Calculations on LaIr4B4 [P42/n, tetragonal] (r2SCAN lattice parameters and atomic positions) with DFT-HSE06 yield a specific Sharvin conductance, (001) plane of 0.375 ×10¹⁵ S/m², a specific Sharvin conductance, (100) plane of 0.137 ×10¹⁵ S/m², a specific Sharvin conductance, (110) plane of 0.141 ×10¹⁵ S/m², a specific Sharvin conductance, (101) plane of 0.339 ×10¹⁵ S/m² and a specific Sharvin conductance, (111) plane of 0.312 ×10¹⁵ S/m².

With DFT-r2SCAN, we obtain for Rb3Au7 [Cmmm] (r2SCAN structure, axes a < c < b) a specific Sharvin conductance, (111) plane of 0.221 ×10¹⁵ S/m².